Computed values

| crystal | space group | functional | remark | formation enthalpy [eV per atom] |
|---|---|---|---|---|
| Zn2Hg2STe3 | P3m1 | MACE-MPA-0+D3(BJ) (machine-learned potential) | - | -0.3 |
| BaBi2In2O7 | R32 | MACE-MPA-0 (machine-learned potential) | - | -1.7 |
| MgTiSi2O7 | C2 | PBEsol | - | -3.0 |
| MnRuBr6 | C2/m | rev-vdW-DF2 | - | -0.6 |
| In3Ga2P5 | R-3m | r2SCAN | - | 0.0 |
| LaRu2Si | Cmcm | PET-MAD-S 1.6 (machine-learned potential) | - | -0.6 |
| PuSbTe | P4/nmm | PET-OMat-S (machine-learned potential) | - | -0.9 |
| Rb5CuAs2 | R-3m | LDA | doubtful: it includes the strain energy of another functional's geometry | -0.3 |
| Ag2CdGeO3Se | Cm | HSE06 | - | -0.8 |
| MgRh4In3 | Cmmm | PBEsol | - | -0.5 |
| InSnO3 | P-31m | AM05 | doubtful: it includes the strain energy of another functional's geometry | -1.3 |
| Sn2SO5 | P-42_1c | PBEsol | - | -1.4 |
| Pb2Hg5SeTe6 | R3m | BEEF-vdW | doubtful: it includes the strain energy of another functional's geometry | 0.0 |
| TaW5Nb | Fmm2 | r²SCAN+rVV10 | doubtful: it includes the strain energy of another functional's geometry | -0.1 |
| Sc4AlN5 | I4/m | LAK | doubtful: it includes the strain energy of another functional's geometry | -1.9 |
| SrAgAs | P-6m2 | HSE06 | - | -0.8 |